DFT results

hexagonal CMn2Zn(10-10) (P63/mmc), 4.9-Å-thick slab by PBEsol (remark: doubtful) → spin polarisation in the vicinity of the Fermi level 5.98 %
monoclinic N6Sc5Zr(010) (C2/m), 14.3-Å-thick slab by LDA → calculated VBM–CBM gap 0.00 eV
monoclinic Mo3Se7TeV (Cm), two-dimensional (2D) nanosheet, 2L by HSEsol → density of states within about 0.2 eV of the Fermi energy 0.352 states/eV per atom
trigonal Mo2Nb(10-10) (P-3m1), 15.5-Å-thick slab by PBEsol → density of states within about 0.2 eV of the Fermi energy 0.708 states/eV per atom
Ta4Pd (P-1) by SOGGA → density of states within about 0.4 eV of the Fermi energy 0.848 states/eV per atom
WCo2Pt (I-4m2), (100) surface, 3.7 Å film by LDA → density of states within about 0.2 eV of the Fermi energy 1.811 states/eV per atom, spin polarisation in the vicinity of the Fermi level -48.44 %
monoclinic Pt2Se5TeZr (Cm), two-dimensional (2D) nanosheet, thickness 1 layer by r2SCAN+rVV10 (remark: doubtful: it includes the strain energy of another functional's geometry) → enthalpy of formation -0.63 eV atom⁻¹
orthorhombic AsAu2RbS4(010) (I222), 11.8-Å-thick slab by PET-OMAD-S+D3(BJ) (machine-learned potential) → surface energy σ 0.33 J/m²